Computed values

formula  space group  system  theory  remark  result
gas-phase dissociative electron attachment e⁻ + Mo(NMe2)4 → Mo(NMe2)3 + NMe2⁻  -  -  B2GP-PLYP-D3(BJ)//ωB97X-D3(BJ)  not checked against measurements  thermochemical threshold energy at 0 K 2.69 eV
pair of neutral Tc atoms in vacuum  -  lowest electronic state found, relative to the separated-atom limit  scalar-relativistic r2SCAN  not checked against measurements; r2SCAN's free Tc atom has a configuration that isn't the lowest in CCSD(T)  interaction energy (1 Å apart) 178.1 eV; interaction energy (1.1 Å apart) 104.8 eV; interaction energy (1.2 Å apart) 60.70 eV; interaction energy (1.3 Å apart) 33.82 eV; interaction energy (1.4 Å apart) 17.42 eV; interaction energy (1.5 Å apart) 7.580 eV
gas-phase activation of CH4 by Rh(acac) to give the oxidative addition product RhH(acac)(CH3)  -  acac: acetylacetonate  transition-state theory with Eckart tunneling on ωB97M-V//ωB97X-D3(BJ)  this method missed its lab check on rates; a ground state's spin is unsure; needs a change of spin, so may be far slower; overstated, as the saddle lies below the reactants; may be far slower at low pressure  log10 of the reaction probability per collision (100 °C, singlet path, high-pressure limit) -3.3; log10 of the reaction probability per collision (200 °C, singlet path, high-pressure limit) -3.5; log10 of the reaction probability per collision (300 °C, singlet path, high-pressure limit) -3.6; log10 of the reaction probability per collision (400 °C, singlet path, high-pressure limit) -3.7
β-Si3N4  P63/m  interstitial N, net spin 0 μB at charge -1 and 1 μB at charge -2, in a metastable form at charge -1  r2SCAN meta-GGA  one charge is never the lowest (negative U); such values missed their lab check  relaxation energy (charge -1, from the geometry of charge -2) 1.91 eV; Huang Rhys factor (charge -1, from the geometry of charge -2) 26; effective phonon energy (charge -1, along the -1/-2 configuration coordinate) 69 meV; effective phonon energy (charge -2, along the -1/-2 configuration coordinate) 71 meV; emission width at 0 K (hole capture at charge -2) 0.67 eV
C  Fd-3m  B on C's site at the intrinsic stacking fault on (111), charge -1, relative to its site in the bulk  HSE06 on r2SCAN geometries (VASP)  not checked against measurements  site energy (0.3 Å from the fault's middle, in hexagonal stacking) -0.105 eV; site energy (1.8 Å from the fault's middle, in hexagonal stacking) -0.074 eV
Ru(0001) (clean surface)  -  trichloro(cyclopentadienyl)hafnium adsorbed on a full inhibitor layer of bis(dimethylamino)dimethylsilane (bound by SiMe2(NMe2)2 → SiC6H17N2* + ½ H2; 1.9 per nm²), less one molecule per cell,, lateral cell area: 1.57 nm²  transition-state theory on rev-vdW-DF2//r2SCAN+rVV10  not checked against measurements; with estimated vibrations  Arrhenius activation energy of molecular desorption (250 °C) 1.94 eV; log10 of the rate constant of molecular desorption in s⁻¹ (150 °C) -4.0; log10 of the rate constant of molecular desorption in s⁻¹ (250 °C) 0.4; log10 of the rate constant of molecular desorption in s⁻¹ (350 °C) 3.4
bare TiN(100) slab  -  reaction SiMe3(NHSiMe3) → hmds* + H* (by N-H scission, with the H going to the surface's N; SiMe3(NHSiMe3) = hexamethyldisilazane), lateral cell area: 1.16 nm²  r2SCAN+rVV10  not checked against measurements  reaction energy (from the separated reactants to the adsorbed products) -0.45 eV
N-precovered Mo(110) (7.1 N per nm²) with adsorbed MoF  -  simulation cell of 1.12 nm² in the surface plane  rev-vdW-DF2  -  shortest bond from adsorbate Mo to surface Mo 2.69 Å; Mo-F bond length within the adsorbate 1.87 Å
gaseous RuCp(CO)2  -  name: dicarbonyl(cyclopentadienyl)ruthenium  ωB97M-V without VV10//ωB97X-D3(BJ)  -  dipole moment 2.90 D
Y-doped layered hexagonal Al0.75Sc0.25N (16.7% of cation sites, layers held flat)  -  film constrained in plane to the (0001) net of the wurtzite phase, equibiaxial strain +1%, alloy modeled by one Al28Sc12Y8N48 SQS  GGA-PBEsol  not checked against measurements  lattice constant a 3.392 Å; lattice constant c 4.563 Å
amorphous InGaZnO4 of low density (5.24 g/cm³)  -  In atom (bonded to 5 O; 3.74 Å from the defect) at interstitial H (charge -1; as H on metal; nearest metals Zn at 1.6 Å, Zn at 2.6 Å, Ga at 2.7 Å, Zn at 3.1 Å and In at 3.1 Å)  r2SCAN meta-GGA  not checked against measurements; a learned potential made the glass; usually not the lowest form at this charge; without the cell's charged background, about 0.2 eV higher per unit of positive charge; with the core hole its sign may differ  initial-state In 1s binding-energy shift (relative to its element's mean in the defect-free film) -0.57 eV; initial-state In 1s binding-energy shift (relative to the same atom without the defect) -0.05 eV
zinc-blende SiGe  F-43m  B-vacancy pair (B_{Si}–V_{Si}), an ordered alloy, charge -1, spin 1, about Cs symmetry, nucleus: Si with 4 Ge at 2.40 to 2.42 Å, 4.44 Å from the atom with the most spin, mean of 2 alike  HSE06 hybrid DFT  the isotropic part lacks core polarization  principal ²⁹Si hyperfine value (smallest in size) -9.69 MHz; principal ²⁹Si hyperfine value (middle in size) -10.7 MHz; principal ²⁹Si hyperfine value (largest in size) -19.3 MHz
InAs  F-43m  O on As's site at the intrinsic stacking fault on (111), charge +1  r2SCAN (VASP)  -  Bader charge of O (on the site nearest the fault plane) -1.1 e; shortest O-In distance (on the site nearest the fault plane) 2.367 Å; displacement of O off its site (on the site nearest the fault plane) 0.01 Å; Bader charge of O (far from the fault) -1.1 e; shortest O-In distance (far from the fault) 2.360 Å; displacement of O off its site (far from the fault) 0.01 Å
Σ39 (752)[-111] symmetric tilt grain boundary in bcc Nb  -  -  PBEsol + Landauer transport  the same calculation in r2SCAN missed its lab check  specific resistance 0.558 fΩ m²; mean electron reflection probability 51.4 %; Landauer conductance per area 0.9203 ×10¹⁵ S/m²
cubic GaAs  -  B in an interstitial position (B_{i}), in the most stable geometry along its diffusion pathway  r2SCAN meta-GGA  a rival form or path lies close; this method missed its lab check  lowest principal value of the elastic dipole (positive if it expands the crystal) (charge +1, Fermi level at the valence band top) 1.1 eV; middle principal value of the elastic dipole (positive if it expands the crystal) (charge +1, Fermi level at the valence band top) 7.9 eV; highest principal value of the elastic dipole (positive if it expands the crystal) (charge +1, Fermi level at the valence band top) 16.8 eV
the gas-phase dissociative electron attachment e⁻ + SiH2=NH → SiH2⁻ + NH  -  parent molecule: silanimine  B2GP-PLYP-D3(BJ)//ωB97X-D3(BJ)  not checked against measurements  thermochemical threshold energy at 0 K 3.65 eV
gas-phase reaction Sn(NMe2)3(OH) → Sn(NMe2)2(OH) + NMe2  -  -  ωB97M-V//PBE0-D3(BJ)  not checked against measurements  bond dissociation enthalpy at 298 K 237.2 kJ/mol; Gibbs energy of reaction at 298 K and 1 bar 180 kJ/mol; Gibbs energy of reaction at 500 K and 1 bar 139 kJ/mol; Gibbs energy of reaction at 700 K and 1 bar 99 kJ/mol
(Mg_Al, O_N) defect pair at the 180° domain wall parallel to (11-20) in hexagonal wurtzite AlN  -  IDB in the armchair configuration, complex in the 0 charge state occupying (0.333, 0.667, 0) and (0.333, 0.667, -0.5) of the nonpolar parent structure, one every 107 Å² of wall, wall moves with no bowing or kinks allowed  PBEsol on r2SCAN+rVV10 geometries  not checked against measurements  barrier for the wall to step through the defect (easier direction) 1.486 eV; barrier for the wall to step through the defect (harder direction) 1.756 eV; highest overall climb for the wall to pass the defect (easier direction) 1.961 eV; highest overall climb for the wall to pass the defect (harder direction) 2.433 eV; barrier for the same area of wall without the defect 1.873 eV
α-quartz SiO2(0001) surface with a geminal silanol density of 9.7 nm⁻²  -  ordered monolayer of the silanetriol C6H8O3Si (O-H* + R-Si(OH)3 → O-Si(OH)2R* + H2O, R = phenyl), coverage 4.87 molecules nm⁻², 2 per surface cell  rev-vdW-DF2  the silanes aren't cross-linked; includes a rearrangement of the surface  mean number of bonds to the surface 1 per molecule; mean bond length from the molecule's Si to the surface's O 1.63 Å
solid [Al(acac)3] complex  -  molecular solid, P21/c, 4 f.u. per primitive cell  rev-vdW-DF2  this method missed its lab check on differences between like compounds; melting and decomposition are ignored; this method overstates metal-organics' vapor pressures, on average over tenfold; a very soft mode may overstate the entropy and pressure; this functional's sublimation energies depend on the pseudopotentials  log10 of the vapor pressure in Pa (25 °C) -3.4; log10 of the vapor pressure in Pa (75 °C) 0.0; log10 of the vapor pressure in Pa (125 °C) 2.5; log10 of the vapor pressure in Pa (175 °C) 4.5; sublimation temperature at a vapor pressure of 1 Torr 390 K
polar orthorhombic (Pca21) ZrO2 with Mg on 3.12% of the cation sites and compensating vacancies on 1.56% of the O sites  -  (111)-oriented film, ε = +3% (biaxial), one Zr31MgO63 special quasirandom structure, monodomain, x1 along the long cell axis, x3 along P referenced to fluorite  DFT-LDA  not checked against measurements; the polar phase is strongly distorted  piezoelectric constant d33,f of a clamped film (along its normal) 7.52 pm/V
H/AlN(0001)  -  reaction Mg(C5H5)2(g) + H* → MgC5H5* + C5H6(g) (exchange with a surface group; the molecule's C atom bonds to the surface group's H atom, and the rest of the molecule stays on the surface) at a surface Al atom, 75% H coverage of the top-layer atoms, lateral cell area 1.00 nm²  r2SCAN+rVV10  other bonds change too; the product isn't quite the equation's  zero-point correction to the reaction energy (from the separated reactants to the separated products) 0.05 eV
freestanding ZrO2 membrane with (111) faces and 8 cation layers, derived from the monoclinic P21/c polymorph  -  uncapped, lattice free to relax in plane, pre-relaxation areas  r2SCAN+rVV10  not checked against measurements  effective coordination number in cation layer 1 (counted from the surface, mean of both faces) 5.6; effective coordination number in cation layer 2 (counted from the surface, mean of both faces) 6.7; effective coordination number in cation layer 3 (counted from the surface, mean of both faces) 6.7; effective coordination number in cation layer 4 (counted from the surface, mean of both faces) 6.7
bare Cu(111)  -  ordered monolayer of the alcohol C18H38O (R-OH → RO* + ½ H2, R = octadecyl)  BEEF-vdW on rev-vdW-DF2 geometries  not checked against measurements; a small difference, which magnifies errors  reaction energy per added molecule (on going from 3.64 to 4.55 per nm², negative if favourable) -0.2 eV; reaction energy per added molecule (on going from 4.55 to 5.21 per nm², negative if favourable) 1.5 eV
cleavage of the bond between Al and one CH3CH(CH2)CH3 ligand in Al(CH3CH(CH2)CH3)2(Me-amd)* yielding Al(CH3CH(CH2)CH3)(Me-amd)* and CH3CH(CH2)CH3* on the Al/Sc termination of Al3Sc(111)  -  Me-amd: N,N'-dimethylacetamidinate  r2SCAN+rVV10//rev-vdW-DF2  this method puts whole depositions too far uphill  reaction energy (each species adsorbed separately) -0.40 eV
Cu2O(100) with 5.6 bridging OH/nm² (model of native copper oxide)  -  reaction HfCl4 → HfCl3* + Cl* at a full inhibitor layer of butylphosphonic acid (bound by BuPO3H2 + OH* → PC4H10O3* + H2O; 5.6 per nm²), 1.43 nm² supercell, gas pressure 10 Pa  transition-state theory on HSE06-D3(BJ)//r2SCAN+rVV10  not checked against measurements; a surface atom is drawn up, over an unknown barrier; from a constrained structure, not a true saddle; with estimated vibrations  log10 of the rate constant of the reaction from the adsorbed state in s⁻¹ (250 °C) -44.4
HfNi4As2  P42/mnm  structure optimized with r2SCAN  PBEsol + Boltzmann transport with a constant mean free path  the same calculation in r2SCAN missed its lab check  apparent carrier density from the size of the mean Hall coefficient at 295 K 17.6 ×10²² cm⁻³; Hall mobility at 295 K per nm of mean free path 0.293 cm²/(V s)
calcium-doped HfO2, monoclinic P21/c polymorph, 3.12% cation-site substitution, 1.56% of O sites vacant as compensation  -  fully relaxed, single Hf31CaO63 SQS  DFT-LDA  not checked against measurements  mean optical permittivity 4.91
2H-WS2  P63/mmc  Au substituting for W (Au_{W})  G0W0@r2SCAN + r2SCAN+rVV10 relaxation energies  spin-orbit coupling matters here, and is left out; less sure for a partly filled d or f shell; not converged with the cell's size; not checked against measurements  transition level above valence band (+1/0) 0.06 eV; transition level above valence band (0/-1) 0.63 eV
SiC  P63mc  As on Si's site at the C core of the basal 30° Shockley partial, 4H polytype, Burgers vector 1/3⟨1-100⟩, line along ⟨11-20⟩, glide plane (0001), core structure: glide set, with its core atoms paired along the line, one defect per 12.3 Å of line  HSE06 on r2SCAN geometries  the same calculation in r2SCAN missed its lab check in Si  binding energy to the dislocation (positive if they attract, Fermi level 0.46 eV above the valence band) 0.23 eV; binding energy to the dislocation (positive if they attract, Fermi level 2.39 eV above the valence band) 1.22 eV
hydroxyl-terminated β-Ga2O3(010), 5.8 terminal OH and 5.8 bridging OH per nm²  -  reaction O-H* + InCp → O-In* + CpH (first ligand exchange), 1.37 nm² slab cell  transition-state theory on ωB97M-V//r2SCAN+rVV10  r2SCAN+rVV10 missed its lab check on barriers  log10 of the rate of crossing the barrier in s⁻¹ (from the gas at 1 Torr, per free site, 100 °C) 0.5; log10 of the rate of crossing the barrier in s⁻¹ (from the gas at 1 Torr, per free site, 200 °C) 0.7; log10 of the rate of crossing the barrier in s⁻¹ (from the gas at 1 Torr, per free site, 300 °C) 0.9; log10 of the rate of crossing the barrier in s⁻¹ (from the gas at 1 Torr, per free site, 400 °C) 1.1; log10 of the rate constant of crossing the barrier in s⁻¹ (from the adsorbed state, 100 °C) 2.6; log10 of the rate constant of crossing the barrier in s⁻¹ (from the adsorbed state, 200 °C) 4.7
gas-phase reaction Ru2Cl4(CO)6 → 2 RuCl2(CO)3  -  -  ωB97M(2)//PBE0-D3(BJ)  not checked against measurements  dissociation enthalpy at 298 K 235.1 kJ/mol